Calculations on an O atom (bonded to 1 In and 2 Ga; 2.74 Å from the defect) at interstitial H (charge -1; as H on metal; nearest metals Ga at 1.7 Å, Ga at 1.8 Å, Ga at 2.5 Å, In at 2.8 Å and Ga at 3.2 Å) in InGaZnO4 (amorphous, quench rate = 270 K/ps) with HSE06 on r²SCAN geometries (remark: such values missed their lab check; a learned potential made the glass; usually not the lowest form at this charge; includes a lasting rearrangement of the glass) yield a quadrupole coupling C_Q of ¹⁷O of 5.57 MHz. Calculations on the point defect Au_Si in c-silicon (spin-polarized, total moment 2 μB at charge state +1 and 1 μB at charge state 0) with r2SCAN meta-GGA (remark: the spin is unsure; a lower electronic state was found; such values missed their lab check) yield an emission width at 0 K (electron capture at charge +1) of 0.06 eV. Calculations on the reaction MoOF4 → MoOF3* + F* at a full inhibitor layer of (dimethylamino)trimethylsilane (bound by SiMe3(NMe2) + H* → SiC3H9* + C2H7N; 2.8 per nm²) on non-crystalline SiO2 with 4.1 surface OH groups per square nanometer (1.45 nm² supercell) with HSE06-D3(BJ)//r²SCAN+rVV10 (remark: not checked against measurements; a product has no bond to the surface, and might desorb; one patch of a glass that a learned potential made; the slab has a lower form) yield a reaction energy (from the separated reactants to the adsorbed products) of -0.61 eV. With DFT (PBEsol), we obtain for a single Mo adatom on chlorinated monoclinic HfO2(-111), with 2.3 terminal Cl and 6.9 bridging Cl per nm² (including any reaction with the surface) (remark: the same calculation in r2SCAN+rVV10 missed its lab check; it reacts with the surface, and a lower structure may well be missing) a binding energy against the free atom (positive if bound) of 2.85 eV. With rev-vdW-DF2, we obtain for the formation of SiCl3* and Me-amd* from SiCl3N(C(CH3)(NCH3))(CH3)* on the Si-terminated (011) facet of IrSi (indexed with b < a < c) (Me-amd: N,N'-dimethylacetamidinate) (remark: not checked against measurements; a lower, chelated state may have been missed) a reaction energy (each species adsorbed separately) of -1.58 eV. With r²SCAN+rVV10, we obtain for the reaction [C4H9S]* + AlMe3 → Me* + [C4H9S]AlMe2 (AlMe3 = trimethylaluminium) at a full inhibitor layer of butanethiol (bound by BuSH → C4H9S* + ½ H2; 5.7 per nm²) on clean Ru(0001) (1.57 nm² supercell) (remark: not checked against measurements) a reaction energy (from the separated reactants to the adsorbed products) of 0.98 eV and a reaction energy (from the separated reactants to the separated products) of 2.07 eV. With r²SCAN+rVV10, we obtain for the etch step (*Ge)Ge(OH)3 + H2O(g) + H2O(g) → *GeH + Ge(OH)4(g) + H2O(g) (H2O breaking the last Ge-Ge back bond, with a second H2O as the proton's relay; once the site has reacted with 2 H2O) on Si0.5Ge0.5(100)-(2×1), with one H on each dimer atom (1.22 nm² cell) (remark: one random arrangement of the alloy) a length of the new Ge-H bond in the product of 1.53 Å. With binary-encounter-Bethe (BEB) theory on Hartree-Fock orbitals with an ωB97M-V threshold, we obtain for gaseous Ge(tBu)Cl3 (name: (tert-butyl)trichlorogermane) (remark: not checked against measurements) a total electron-impact ionization cross section at 12 eV of 0.216 Å², a total electron-impact ionization cross section at 15 eV of 1.88 Å², a total electron-impact ionization cross section at 20 eV of 6.92 Å², a total electron-impact ionization cross section at 30 eV of 14.3 Å², a total electron-impact ionization cross section at 50 eV of 20.5 Å² and a total electron-impact ionization cross section at 70 eV of 21.7 Å². Calculations on the gas-phase reaction WF2(OH)4 → WF(OH)4 + F with a collision-limit estimate on PBE0-D3(BJ) (remark: not checked against measurements) yield a log10 of an upper bound on the high-pressure rate constant in s⁻¹ (200 °C) of -32.0, a log10 of an upper bound on the high-pressure rate constant in s⁻¹ (300 °C) of -23.5 and a log10 of an upper bound on the high-pressure rate constant in s⁻¹ (400 °C) of -17.6. With r²SCAN+rVV10, we obtain for sphalerite-type ZnO with Be occupying 8.33% of the cation sublattice (relaxed lattice parameters and positions (zero stress), one Zn44Be4O48 SQS, no configurational averaging) a mean Bader charge of Zn of 1.28 e, a mean Bader charge of Be of 1.76 e and a mean Bader charge of O of -1.32 e. Calculations on SiF2N(CH3)2(ads) on CoSi2(111) with Si termination with RPBE//rev-vdW-DF2 (remark: the same calculation in rev-vdW-DF2 missed its lab check) yield a formation energy (against CH4(g), NH3(g), SiH4(g), HF(g) and H2(g)) of -0.91 eV. Calculations on an unsupported (-101) nanosheet comprising 7 cationic layers of m-Hf0.5Zr0.5O2 (P21/c) (clean surfaces, Hf and Zr occupying alternate lattice planes) with r²SCAN+rVV10 (remark: not checked against measurements) yield a surface energy (mean of both faces) of 1.73 J/m², an energy relative to the bulk monoclinic (P21/c) phase of 540.3 meV per cation and a magnitude of the difference between its faces' vacuum levels of 0.02 eV. With ωB97M-V//ωB97X-D3(BJ), we obtain for the gas-phase dissociative ionization e⁻ + Ru(C6H6)(chd) → Ru(chd)⁺ + C6H6 + 2 e⁻ (chd: 1,3-cyclohexadiene) (remark: not checked against measurements) a thermochemical threshold energy at 0 K of 9.09 eV. With ωB97X-D3(BJ), we obtain for gaseous Ir(O)H2⁺ (triplet, cation of: dihydridooxoiridium) a Hirshfeld charge on the Ir atom of 0.81 e, a Hirshfeld charge on the O atom of 0.00 e, a Hirshfeld charge on each H atom of 0.10 e, a Hirshfeld spin population on the Ir atom of 1.06, a Hirshfeld spin population on the O atom of 0.94 and a Hirshfeld spin population on each H atom of 0.00. Calculations on (Ga, Mo) co-doped anatase TiO2 (2 Ga_Ti + 1 Mo_Ti in 16 f.u.) (stress-free P-4m2 cell, most stable atomic arrangement found, axes from the ideal anatase unit cell (a ≤ b)) with DFT (PBEsol) (remark: the same calculation in PBEsol on the r2SCAN+rVV10 structure missed its lab check) yield an optical permittivity along a of 6.52, an optical permittivity along b of 6.52 and an optical permittivity along c of 6.06. Experimentally, CdS (P63mc) has a defect level above the valence band of 1100 meV, or 1.1 eV (for Cu, acceptor) and a defect level above the valence band of 1 eV (for Cu, acceptor, on Cd site). Calculations on the point defect Cu_Cd in hexagonal cadmium sulphide with HSE06 hybrid DFT (remark: a charge may not be stable; less sure for a partly filled d or f shell; a lower state may be missing; this method missed its lab check) yield a transition level above valence band (0/-1) of 1.03 eV and a transition level below conduction band (0/-1) of 1.20 eV.